First-principles data

1. GaS2 in P-1, at 300 K: r²SCAN+rVV10 cubic force at classical thermal amplitudes (% of harmonic) 18, four-phonon share of heat-carrying phonon scattering in per cent 15, 100 × κC/(κP + κC) 1
2. trigonal CaAl2C2 in P-3m1, no. 164: r²SCAN + spin-orbit coupling (remark: The undoped crystal's own electrons and holes change the coefficient by 10 μV/K or more up to 10¹⁸ per cm³ at 900 K, and the second set's often at heavier doping and lower temperature too. Those values hang on the gap, and on giving electrons and holes the same relaxation time. r2SCAN usually makes a gap too narrow. HSE06 gives these bands a gap of 1.59 eV) intrinsic Seebeck coefficient at 600 K -379 uV/K, intrinsic Seebeck coefficient at 900 K -283 uV/K